Calculated properties

Calculations on Si_i in Al7BN8 in Cm (alloy with ordered site occupancies) with r²SCAN with HSE06 band edges (remark: a lower state may be missing; the guest may have taken a host atom's site) yield a highest stable charge state of 4 e.

Calculations on Sr_Li in ferroelectric LiNbO3 in R3c with r²SCAN with HSE06 band edges (remark: a further charge may be stable; this method missed its lab check) yield a highest stable charge state of 1 e and a lowest stable net charge of 0.00 e.

Calculations on Ta_i in ordered Mg0.5Zn0.5Se in P-4m2 (alloy with ordered site occupancies) with DD-RSH-CAM (remark: a lower state may be missing; a charge may not be stable; this method missed its lab check) yield a highest stable charge state of 5 e.

With DD-RSH-CAM, we obtain for Li_B in h-BN (remark: a further charge may be stable) a highest stable charge state of 1 e.

Calculations on Nb_La in cubic La2O3 (Wyckoff position 24d, coordinated by 6 O at an average distance of 2.45 Å) with DD-RSH-CAM yield a highest stable charge state of 2 e and a lowest stable net charge of -2 e.

With r²SCAN with HSE06 band edges, we obtain for Ru_i in ordered AlSb0.125As0.875 in F-43m (alloy with ordered site occupancies) (remark: a lower state may be missing) a highest stable charge state of 2 e and a lowest stable net charge of 0.00 e.

Calculations on Mn_i in ordered Ga0.875Al0.125As in F-43m (alloy with ordered site occupancies) with HSE06 (remark: a lower state may be missing; a further charge may be stable; this method missed its lab check) yield a highest stable charge state of 2 e and a lowest stable net charge of 0.00 e.

With r²SCAN with HSE06 band edges, we obtain for B_Zr in orthorhombic PbZrO3 (remark: a further charge may be stable; this method missed its lab check) a highest stable charge state of 1 e.

With HSE06, we obtain for Mn_Ta in anosovite-type Ta3N5 (Wyckoff position 8f, coordinated by 6 N at 2.09 Å on average) (remark: a further charge may be stable; this method missed its lab check) a highest stable charge state of 1 e.

With HSE06, we obtain for an adatom of Cl on free-standing monolayer WS2 (2H) under 2% biaxial compression (remark: a charge is only barely stable) a most positive stable charge state of 1 e and a lower end of the range of stable charges of -1 e.

Calculations on Ag_i in BiSbTe3 in P2/m (alloy with ordered site occupancies) with DD-RSH-CAM (remark: a lower state may be missing; this method missed its lab check) yield a highest stable charge state of 1 e and a lowest stable net charge of 0.00 e.

Calculations on C_i in 2H-MoSe2 with r²SCAN+rVV10 with HSE06 band edges (remark: a lower state may be missing; a charge may not be stable; a further charge may be stable) yield a highest stable charge state of 1 e.

Calculations on Al_i in As2Se3 in C2/m with HSE06 (remark: a charge may not be stable; a lower state may be missing; this method missed its lab check) yield a highest stable charge state of 3 e.

With HSE06, we obtain for Ag at the Ce position in ceria (CeO2) (remark: a further charge may be stable) a highest stable charge state of 4 e and a lowest stable net charge of -3 e.

Calculations on interstitial Ti in rhombohedral Bi2Te3 in R-3m with r²SCAN+rVV10 with HSE06 band edges (remark: a lower state may be missing; a charge may not be stable; a further charge may be stable; this method missed its lab check) yield a highest stable charge state of 4 e.

Calculations on Pt_Cd in ordered Mg0.75Cd0.25Te in P-43m (alloy with ordered site occupancies) with DD-RSH-CAM yield a highest stable charge state of 1 e and a lowest stable net charge of -2 e.